With transition-state theory on rev-vdW-DF2//r2SCAN+rVV10, we obtain for the reaction Mo(PhEt)2 → Mo(PhEt)* + PhEt (Mo(PhEt)2 = bis(ethylbenzene)molybdenum) on adsorbate-free amorphous HfO₂ (10 Pa gas pressure, 1.19 nm² cell) (remark: this method missed its lab check on sticking probabilities; a higher saddle may lie on the way; a lower path may exist; an unconfirmed saddle; an upper limit; crowded by its periodic images; one patch of a glass that a learned potential made) a log10 of the net rate per site in s⁻¹ at 150 °C, ignoring competing reactions of -7.9, a log10 of the net rate per site in s⁻¹ at 250 °C, ignoring competing reactions of -6.7, a log10 of the net rate per site in s⁻¹ at 350 °C, ignoring competing reactions of -6.0 and a log10 of the net rate per site in s⁻¹ at 450 °C, ignoring competing reactions of -5.5.

Calculations on the reaction HfCp(NMe2)3 → C11H22HfN3* + H* (by C-H scission; HfCp(NMe2)3 = (cyclopentadienyl)tris(dimethylamido)hafnium) at a full inhibitor layer of (dimethylamino)dimethyl(octyl)silane (bound by SiMe2(nOct)(NMe2) → SiC11H26N* + CH3*; 1.3 per nm²), less one molecule per cell, on bare W(110) (1.48 nm² cell, gas at 10 Pa) with transition-state theory on optB88-vdW//r2SCAN+rVV10 (remark: not checked against measurements; the inhibitors move aside, over an unknown barrier; with estimated vibrations) yield an Arrhenius activation energy for reaction from the adsorbed state (250 °C) of 0.75 eV, a log k (base 10, k in s⁻¹) for the surface reaction from the adsorbed state at 250 °C of 5.9, a log10 of the backward rate constant (s⁻¹) at 250 °C of 1.7 and a log10 of the reactive sticking probability at 250 °C of -0.1.